Computed values

| formula | case | functional | remark | NQCC C_Q for ¹⁷O [MHz] |
|---|---|---|---|---|
| low-density non-crystalline InGaZnO4 (mass density 4.75 g/cm³) | O atom (bonded to 1 In, 1 Ga and 1 Zn at 1.85 to 2.06 Å), defect-free quenched configuration #2 | LAK on r2SCAN geometries | such values missed their lab check; a learned potential made the glass | 4.07 |